Computed values

According to r²SCAN+rVV10, initially bare Rh(111), after adsorbing 16.1 F per nm² (0.75 nm² cell) (remark: a rebuilt layer, which a real surface needn't reach; from a provisional projection; r2SCAN+rVV10's magnetism here may be an artefact) has a mean F-Rh ICOHP for added F bonded to 2 Rh of -2.36 eV and an ICOBI-derived mean bond order of F–Rh bonds formed by added F having 2 Rh in the first coordination shell of 0.29.